Computed values

Mn3Sn [Fm-3m], (100) surface | r²SCAN | surface energy σ 1.11 J/m^2
BiMg<sub>2</sub>Rh<sub>3</sub> (11-20) surface [No. 164] | r²SCAN | surface energy σ 1.20 J/m^2